Computed values

hybrid DFT (HSE06) predicts that C15 Cr2Ti (under biaxial strain of +1.5% in the (001) plane) has a density of states within about 0.2 eV of the Fermi level of 0.336 states/eV per atom, an energy relative to the unstrained cell of 4.454 meV/atom and a mean in-plane stress, positive in tension of 3.835 GPa.
DFT (r2SCAN) gives TiSiP2 (Pm) a density of states within about 0.2 eV of the Fermi level of 0.057 states/eV per atom.
r²SCAN+SOC gives PdV5 (Cmmm) a density of states within about 0.2 eV of the Fermi level of 0.858 states/eV per atom.
DFT-PBEsol predicts that Zn4YMg3 (P4/mmm) has a density of states within about 0.2 eV of the Fermi level of 0.418 states/eV per atom.
DFT (r2SCAN) predicts that Ga4AsBi3 (I-42m) has a density of states within about 0.2 eV of the Fermi level of 0.026 states/eV per atom.
HISS gives NiAl (nickel monoaluminide) (P213) a density of states within about 0.2 eV of the Fermi level of 0.227 states/eV per atom.
LAK predicts that MoNbSSe3 (P3m1) has a density of states within about 0.2 eV of the Fermi level of 0.437 states/eV per atom.
hybrid DFT (HSE06) predicts that Au3Ta2 (P4/nmm) has a density of states within about 0.2 eV of the Fermi level of 0.489 states/eV per atom.
r²SCAN+SOC predicts that HfZrSn (P4/nmm) has a density of states within about 0.2 eV of the Fermi level of 0.700 states/eV per atom.
DFT (LDA) predicts that NiFe5 (P4/mmm) (ε_[001] = +1.5%, uniaxial) (remark: not the ground state) has a density of states within about 0.2 eV of the Fermi level of 0.902 states/eV per atom, a spin polarisation near the Fermi level of -22.06 % and a largest spin moment on one atom of 2.453 μB.
DFT-PBEsol predicts that eta-Ti3N2 (R-3m) (at 20 GPa) has a density of states within about 0.2 eV of the Fermi level of 0.468 states/eV per atom.
DFT (r2SCAN) predicts that Ru2PtNi (Cmmm) (+2.4% biaxial strain in the (100) plane) has a density of states within about 0.2 eV of the Fermi level of 1.462 states/eV per atom, a mean Fermi velocity of 3.573 10⁵ m/s, a Drude plasma energy (mean over directions) of 7.492 eV, a resistivity times mean free path, ρλ (mean over directions) of 4.332 10⁻¹⁶ Ω m², an energy relative to the unstrained cell of 20.20 meV/atom and a mean in-plane stress, positive in tension of 9.924 GPa.
DFT-PBEsol predicts that HgHf5 (P4/mmm) has a density of states within about 0.2 eV of the Fermi level of 1.147 states/eV per atom, a shear modulus (Hill average) of 49.43 GPa, a Young's modulus (Hill average) of 129.1 GPa, an elastic constant C11 of 182.9 GPa, an elastic constant C12 of 51.98 GPa and an elastic constant C13 of 93.74 GPa.
DFT-PBEsol predicts that ordered Mg0.5Zn0.5Ag (Fm-3m) has a density of states within about 0.2 eV of the Fermi level of 0.256 states/eV per atom, a mean Fermi velocity of 13.47 10⁵ m/s, a Drude plasma energy (mean over directions) of 8.805 eV and a resistivity times mean free path, ρλ (mean over directions) of 8.707 10⁻¹⁶ Ω m².
OFR2 predicts that IrRu3 (P63/mmc) has a density of states within about 0.2 eV of the Fermi level of 0.864 states/eV per atom.
r²SCAN+rVV10 predicts that ScRhPtSn (I-4m2) has a density of states within about 0.2 eV of the Fermi level of 0.319 states/eV per atom and a mean Fermi velocity of 3.459 10⁵ m/s.
HSE12+SOC predicts that Cu2CaGeSi (I4mm) has a density of states within about 0.2 eV of the Fermi level of 0.246 states/eV per atom.
DFT (LDA) gives RuV2Ta (F-43m) a density of states within about 0.2 eV of the Fermi level of 0.589 states/eV per atom and a mean Fermi velocity of 4.727 10⁵ m/s.
DFT-PBEsol gives TiCuIn (P63/mmc) a density of states within about 0.2 eV of the Fermi level of 0.907 states/eV per atom, a shear modulus (Hill average) of 59.53 GPa, a Young's modulus (Hill average) of 153.4 GPa, a Poisson's ratio (Hill average) of 0.289, a longitudinal speed of sound in a polycrystal of 5.085 km/s and a transverse speed of sound in a polycrystal of 2.772 km/s.
DFT-PBEsol gives Al2Au2MgBa (P-3m1) a density of states within about 0.2 eV of the Fermi level of 0.448 states/eV per atom, a shear modulus (Hill average) of 31.72 GPa, a Young's modulus (Hill average) of 81.86 GPa, an elastic constant C11 of 135.9 GPa, an elastic constant C12 of 57.82 GPa and an elastic constant C13 of 30.25 GPa.
hybrid DFT (HSE06) gives RhCu2In (P4/mmm) (+2.4% uniaxial strain along [001], other dimensions held) a density of states within about 0.2 eV of the Fermi level of 0.186 states/eV per atom, a mean Fermi velocity of 7.945 10⁵ m/s, an energy relative to the unstrained cell of 4.631 meV/atom and a uniaxial stress, positive in tension of 4.375 GPa.
DFT (LDA) predicts that Pt2TiSc (P4/mmm) has a density of states within about 0.2 eV of the Fermi level of 1.010 states/eV per atom and a mean Fermi velocity of 3.621 10⁵ m/s.
TASK predicts that MgCuAl4 (C2/m) (on the lattice of MgAgAl4) has a density of states within about 0.2 eV of the Fermi level of 0.338 states/eV per atom.
DFT (r2SCAN) predicts that GaZnRh2 (P4/mmm) has a density of states within about 0.2 eV of the Fermi level of 0.264 states/eV per atom and a mean Fermi velocity of 7.500 10⁵ m/s.